DFT results

We ran r²SCAN on a Zn atom (neighbours O at 1.94, 1.94, 1.94 and 2.11 Å; nearest metal Zn at 2.86 Å; 7.27 Å from the defect) at an O vacancy holding one H (charge 0; as H on metal; the missing O was bonded to 1 Ga and 2 Zn; nearest metals Zn at 1.8 Å, Zn at 2.1 Å, Zn at 2.7 Å, Ga at 2.7 Å and Zn at 2.8 Å) in a-GaZnO (Ga:Zn = 1:5) (remark: a learned potential made the glass; this form is never the stable one in HSE06) and found that its atomic s spin population ρs in the PAW sphere is 0.002 electrons, its spin-up minus spin-down p occupancy of the atom's PAW sphere is 0.003 electrons and its nd↑ − nd↓ in the atom's PAW sphere is 0.003 electrons. When an W atom inserted into amorphous Ta2N (relaxed from the largest voids, site-averaged) is calculated with r²SCAN (remark: not checked against measurements; a learned potential made the glass; the glass settled further at some sites; an estimate, as the glass settled further at some sites), the dissolution energy relative to bulk W is 0.74 eV. We ran r²SCAN on a Zn atom (with a share of the trapped electrons; neighbours O at 1.93, 1.94 and 2.04 Å; nearest metal Zn at 2.83 Å; 1.55 Å from the defect) at an O vacancy (charge 0; the missing O was bonded to 3 In and 1 Zn; nearest metals Zn at 1.5 Å, In at 2.1 Å, In at 2.1 Å, In at 2.6 Å and In at 3.5 Å) in a-InGaZnO (In:Ga:Zn = 2:1:1) (remark: a learned potential made the glass; it may ionize in a larger cell) and found that its ns(defect) − ns(no defect) within the same atom's sphere is 0.05. When an ordered monolayer of C6H6O (R-OH → RO* + H*, R = phenyl, H* on a surface anion) on clean alpha-Al2O3 (1-102) (2.74 molecules per square nanometre, with 2 in the computational cell) is calculated with r2SCAN+rVV10 on rev-vdW-DF2 geometries (remark: this kind of calculation missed its lab check; such changes were mostly too negative), the ΔΦ (vacuum level shift, no band bending) is -0.34 eV.